Computed values

* CdHgZnS3 (space group P3m1): MACE-MPA-0 (machine-learned potential) B_0 54 GPa
* BiSbTe₃ (space group C2/m, monoclinic): PBE+D3(BJ) B_0 38 GPa